At the r²SCAN+rVV10 level, Co₂B(211) on WS₂(0001) (remark: this method failed a lab check: work of separation) shows an interface separation energy of 0.75 J m-2.